Simulation summary

At the r²SCAN level, Ge₆Se₅ (C2/m) shows an E_form of 0.06 eV atom⁻¹.

According to HSE, Pt₂PdSi₂ (P4/mbm) (remark: doubtful: it includes the strain energy of another functional's geometry) has an E_form of -0.67 eV atom⁻¹.

At the r²SCAN+rVV10 level, TaCo6Ti5 (Cmmm) shows an E_form of -0.39 eV atom⁻¹.

According to r²SCAN, Sr₂S₃ (P1̄) has an E_form of -1.84 eV atom⁻¹.

At the LDA level, ordered Zn₀.₇₅Hg₀.₂₅S₀.₂₅Se₀.₇₅ (Pm) (remark: doubtful: it includes the strain energy of another functional's geometry) shows an E_form of -0.53 eV atom⁻¹.

According to r²SCAN, Zr₂HfRh₃ (Immm) has an E_form of -0.94 eV atom⁻¹.

According to r²SCAN, Sr4Ni3Sb (Pmm2) has an E_form of -0.25 eV atom⁻¹.

At the r²SCAN level, Mo₁₀Si₆C (P3̄1m) shows an E_form of -0.34 eV atom⁻¹.

At the r²SCAN+SOC level, NbMoSi₂C₄ (P3m1) shows an E_form of 0.15 eV atom⁻¹.

According to GGA-PBEsol, Co₇PdNi₂ (P3m1) has an E_form of 0.04 eV atom⁻¹.

At the HSE level, Cs₂BaTe₂ (Ibam) shows an E_form of -1.40 eV atom⁻¹.

At the HSE level, Ti4CoZn3 (P4/mmm) shows an E_form of -0.11 eV atom⁻¹.